First-principles data

Q: What does r²SCAN, of the electrons alone, at long wavelengths give for Zr2Se3S3 (space group Pm)?
A: The birefringence is 0.740 and the refractive index is 2.813.

Q: What does r²SCAN, of the electrons alone, at long wavelengths give for Ca(BF4)F (space group C2/c)?
A: The birefringence is 0.038 and the refractive index is 1.344.

Q: What does r²SCAN, of the electrons alone, at long wavelengths give for Rb6ZnTe4 (space group P6_3mc)?
A: The birefringence is 0.027 and the refractive index is 1.992.

Q: What does r²SCAN, of the electrons alone, at long wavelengths give for CsAlGeS4 (space group I-4)?
A: The birefringence is 0.206 and the refractive index is 1.926.

Q: What does r²SCAN, of the electrons alone give for WOCl4 (space group I4)?
A: The birefringence is 0.092 and the refractive index is 1.986.

Q: What does r²SCAN, of the electrons alone, at long wavelengths give for TlPbLaCl6 (space group P-6)?
A: The birefringence is 0.006 and the refractive index is 2.098.

Task: estimate the r²SCAN, of the electrons alone, at long wavelengths result for NaIrS2 (space group P-3m1).
Answer: birefringence 0.893 and refractive index 2.918

Q: What does r²SCAN, of the electrons alone, at long wavelengths give for CaThP2 (space group R-3m)?
A: The birefringence is 0.283 and the refractive index is 3.370.

Task: estimate the r²SCAN, of the electrons alone, at long wavelengths result for K2Be2TeS4 (space group Cccm).
Answer: birefringence 0.855 and refractive index 2.360

Task: estimate the r²SCAN, of the electrons alone, at long wavelengths result for Ba2CaBr3Cl3 (space group P-62m).
Answer: birefringence 0.046 and refractive index 1.844

Task: estimate the r²SCAN, of the electrons alone, at long wavelengths result for LuCl3 (space group C2/m).
Answer: birefringence 0.090 and refractive index 1.710

Q: What does HSE06, of the electrons alone, at long wavelengths give for zavaritskite (BiOF) (space group P4/nmm)?
A: The birefringence is 0.206 and the refractive index is 2.076.
In experiments on BiOF (P4/nmm), the refractive index is 2.213 (zavaritskite, at 589 nm).